Calculations on Li2PtF (space group P63/mmc, #194) with r2SCAN+rVV10 yield a V/N of 10.7 A^3/atom.
Calculations on LuB3O6 (space group Ibam, #72) with r2SCAN+rVV10 yield a minimum optical vibrational frequency of 57 cm-1, a highest Γ-point phonon frequency including LO–TO splitting of 1556 cm-1, a total width Δω of the hyperbolic spectral ranges of 721 cm-1 and a wavenumber of the lowest infrared-active vibration of 151 cm-1.
Calculations on LiCa2NF2 (space group Immm, #71) with HSE06 hybrid DFT yield a calculated electronic band gap of 2.89 eV.
With PBEsol, on the structure from r2SCAN+rVV10, of the electrons alone, at long wavelengths, we obtain for RbAuP (space group Cmce, #64) a n (PBEsol) of 2.789 and a birefringence Δn calculated with PBEsol of 0.824.
With r2SCAN+rVV10, we obtain for Al2WO6 (space group P-31m, #162) a formation energy from the elements of -2.89 eV/atom.
Calculations on Ca3SbH(BH4)2 (space group P21) with r2SCAN meta-GGA yield an E_coh of 3.36 eV/atom.
With r2SCAN+rVV10, we obtain for In2TeSe4 (space group I4/m, #87) a static dielectric constant ε0 of 18.5.
With TASK, we obtain for BeW2O7 (space group Pnn2, #34) a calculated offset of the lowest direct gap above the band gap from the TASK meta-GGA of 0.43 eV.
Calculations on TlBaCoF6 (space group F-43m, #216) with r2SCAN+U yield a formation energy from the elements of -2.83 eV/atom.
Calculations on LiY3SiSe6S (space group P63, #173) with r2SCAN+rVV10, for one domain at 0 K yield an absolute c-axis piezoelectric strain coefficient d33 of 102.7 pC/N.
Calculations on Li2(BF4)F (space group P-1) with r2SCAN meta-GGA yield a V/N of 10.4 A^3/atom.
Calculations on elpasolite K2LiScF6 (space group Fm-3m) with r2SCAN meta-GGA yield a calculated smallest direct gap of 7.67 eV.
Calculations on Li2CuSi (space group F-43m, #216) with DFT (PBEsol) yield a formation energy from the elements of -0.30 eV/atom.
With r2SCAN meta-GGA, we obtain for Pb3TiO6 (space group Pm, #6) an optical dielectric constant of 5.78, a frequency of the lowest Γ-point optical mode of -22 cm-1 and a highest Γ-point phonon frequency including LO–TO splitting of 867 cm-1.
Calculations on Ba2TiPoO6 (space group Fm-3m, #225) with r2SCAN+rVV10 yield a ρ_calc of 7.12 g/cm³, an E_hull (compound itself excluded from the hull) of 16 meV per atom and an E_coh of 5.63 eV/atom.
With DFT (PBEsol), we obtain for CaCdIn6 (space group Fm-3m, #225) (wavelength: 633, thickness: 10) a plasma energy (minimum over polarisation directions) of 7.50 eV, a R(633 nm) of 88 %, a plasmonic figure of merit −ε′/ε″ at 633 nm of 2.51, a CIE 1976 lightness (L*) of 95, a color coordinate a* of -1 and a CIELAB b* of 4.
Calculations on monoclinic dinitrogen tetraoxide with HSE06 hybrid DFT yield a calculated smallest direct gap of 4.34 eV.
Calculations on LuCo3O6 (space group Cmcm, #63) with r2SCAN meta-GGA yield a ρ_calc of 7.08 g/cm³, an E_hull (compound itself excluded from the hull) of 16 meV per atom and an E_coh of 5.50 eV/atom.
Calculations on Rb2HfO3 (space group Cmcm, #63) with r2SCAN meta-GGA yield a total magnetic moment per atom of 0.00 μB per atom.
With DFT (PBE), we obtain for LiSrAuSbAs (space group P4/nmm, #129) a V/N of 23.9 A^3/atom.
With r2SCAN meta-GGA, we obtain for La4Ge3 (space group I-43d, #220) a V/N of 29.6 A^3/atom.
Calculations on diindium trisulfide (space group Pbcn, #60) with r2SCAN meta-GGA yield an optical dielectric constant of 8.36. As measured, In2S3 (I41/amd) has an electronic permittivity of 6.5.
Calculations on CaCu4As2 (space group R-3m, #166) with r2SCAN meta-GGA yield an ω_max(Γ) without LO-TO splitting of 210 cm-1, a minimum optical vibrational frequency of 69 cm-1 and a frequency of Ca vibrating in phase with its periodic images of 165 cm-1.
Calculations on CaSnS2 (space group R-3m, #166) with r2SCAN meta-GGA yield a ρ_calc of 3.81 g/cm³, an E_hull (compound itself excluded from the hull) of 94 meV per atom and an E_coh of 4.19 eV/atom.
With r2SCAN+rVV10, we obtain for Tl3AgI4 (space group I-43m) a ρ_calc of 7.19 g/cm³, an E_hull (compound itself excluded from the hull) of 18 meV per atom and an E_coh of 2.61 eV/atom.
With r2SCAN meta-GGA, we obtain for Ca2NiTiO6 (space group C2/m, #12) a calculated electronic band gap of 0.85 eV.
Calculations on Na2Zr5Se8 (space group C2/m) with r2SCAN meta-GGA yield a plasma energy (minimum over polarisation directions) of 2.48 eV, a solar absorptivity of a planar surface of 55 %, a plasmonic figure of merit −ε′/ε″ at 633 nm of 0.00, a R(633 nm) of 20 %, a daylight transmittance at a film thickness of 10 nm of 73 % and an absolute reflectance anisotropy between polarizations at 633 nm of 7 points.
With evGW0, we obtain for cubic perovskite caesium tin bromide a calculated electronic band gap of 1.00 eV.
Calculations on RbCaLu(CN2)F4 (space group Pnma, #62) with r2SCAN meta-GGA yield a formation energy from the elements of -2.74 eV/atom.
With r2SCAN meta-GGA, we obtain for Y2AsS (space group R-3m, #166) a ρ_calc of 5.16 g/cm³, an E_hull (compound itself excluded from the hull) of 3 meV per atom and a D(EF) of 0.30 per eV per atom.
With r2SCAN+rVV10, we obtain for stannous monofluorophosphate (space group Pnma, #62) a formation energy from the elements of -2.25 eV/atom.
With r2SCAN+D4, we obtain for Cd7Se6Br2 (space group P-4m2, #115) a V/N of 29.5 A^3/atom.